Simulation summary

| Compound | Symmetry | Case | Method | Remark | Result |
|---|---|---|---|---|---|
| hexagonal LaZnGa | P6$_3$/mmc | compare: structure | DFT-PBEsol | - | V$_0$ (PBEsol) 22.43 A^3/atom; formation energy calculated with the PBEsol functional -0.524 eV per atom |
| (01$\bar{1}$8) rhombohedral Zr$_4$CN$_3$ surface | R$\bar{3}$m | - | BEEF-vdW, on RPBE's structures | - | E$_{ads}$ of CO (BEEF-vdW) -0.63 eV |
| AgMgF3 | Pnma | - | r²SCAN+rVV10 | - | magnetic moment 0.00 μB/atom |
| YAsTe | Pnma | - | r²SCAN+rVV10 | - | theoretical E$_{gap}$ 0.36 eV |
| (110) cubic NaB$_6$ surface | Pm$\bar{3}$m | - | DFT-r2SCAN | - | surface energy γ 1.74 J/m^2 |
| (110) cubic ZnMn$_3$Te$_4$ surface | P$\bar{4}$3m | - | r²SCAN+rVV10 | perhaps lowered by a distortion | surface energy γ 0.56 J/m^2 |
| tetragonal HfAu$_2$ | I4/mmm | - | DFT-r2SCAN | the magnetic order is undecided | highest magnetic moment on any atom 0.09 μ_B; spontaneous magnetization 0.04 T; magnitude of the spin polarisation P at the Fermi energy 27 %; energetic preference for ferromagnetism over the lowest-lying alternative ordering 4 meV per magnetic atom |
| BiAl(BO3)2 | C2 | - | G0W0 with spin-orbit coupling | - | theoretical E$_{gap}$ 6.44 eV |
| (210) cubic ordered Hf$_{0.5}$Zr$_{0.5}$Tc surface | Fm$\bar{3}$m | - | DFT-r2SCAN | - | surface energy γ 2.66 J/m^2 |
| triclinic MgSb$_4$O$_8$ | P$\bar{1}$ | - | DFT-r2SCAN | - | ΔE$_f$ -1.47 eV per atom |
| (101) tetragonal Sc$_2$GeSe surface | I4$_1$/amd | - | r²SCAN+rVV10 | - | surface energy γ 1.14 J/m^2 |
| hexagonal LaMgGa$_4$ | P6/mmm | - | r²SCAN+rVV10 | - | theoretical E$_{gap}$ 0.00 eV |
| trigonal Cr$_2$Rh$_4$C | P$\bar{3}$m1 | - | DFT-r2SCAN | - | ΔE$_f$ -0.01 eV per atom |
| triclinic LiLa$_8$Ag$_7$O$_{16}$ | P$\bar{1}$ | - | r²SCANh | - | ΔE$_f$ -2.46 eV per atom |
| (1$\bar{1}$1) triclinic TiV$_2$O$_4$ surface | P$\bar{1}$ | - | r²SCAN+U+rVV10 | - | surface energy γ 1.34 J/m^2 |
| trigonal LaGeSbO$_6$ | P312 | - | DFT-HSE06 | - | theoretical minimum vertical gap between the valence and conduction bands 5.72 eV; theoretical band-gap energy (incl. SOC) 5.52 eV |
| In2TeO6 | P321 | - | DFT-HSE06 | - | theoretical minimum vertical gap between the valence and conduction bands 3.09 eV |
| (20$\bar{1}$) triclinic Ni$_3$Pt$_2$ surface | P$\bar{1}$ | - | DFT-r2SCAN | - | surface energy γ 1.81 J/m^2 |
| orthorhombic Cs$_2$BaNb$_2$O$_7$ | Fmm2 | - | r²SCAN, without spin-orbit coupling, over all directions | - | m$_e$* 0.95 mₑ |
| trigonal Ba$_7$GeTa$_{32}$O$_{88}$ | P312 | - | DFT-HSE06 | - | theoretical band-gap energy (incl. SOC) 4.12 eV |
| hexagonal Zr$_5$Sn$_4$ | P6$_3$/mcm | - | DFT-r2SCAN | - | crystallographic density D$_x$ 7.69 g/cm3; signed distance to the hull of all other phases (positive above) -38 meV/atom; cohesive energy 5.23 eV per atom; total density of states (TDOS) at E$_F$ 0.48 per eV per atom |
| orthorhombic Sc$_4$Si$_2$N | Immm | - | DFT-r2SCAN | - | mean atomic volume 17.3 A^3/atom |
| TaFePd6 | P4/mmm | - | DFT-r2SCAN | - | crystallographic density D$_x$ 12.28 g/cm3; signed distance to the hull of all other phases (positive above) -15 meV/atom; cohesive energy 5.00 eV per atom; total density of states (TDOS) at E$_F$ 0.35 per eV per atom |
| Ta5Ru6Rh | Immm | - | DFT-r2SCAN | - | mean atomic volume 15.4 A^3/atom |